DFT results

r²SCAN on HSE06 geometries gives Ta on Hf's site in HfO2 [Pca21] (charge 0, spin 1/2, about C1 symmetry, nucleus: O with 1 Ta at 2.02 Å and 2 Hf at 2.13 to 2.15 Å, 2.02 Å from the atom with the most spin) (remark: the electron may be partly the host's own; in a test radical the isotropic part was over 25% off the all-electron value) an isotropic ¹⁷O hyperfine coupling a of 0.23 MHz and an axial ¹⁷O hyperfine coupling b (A∥ = a + 2b) of -2.63 MHz.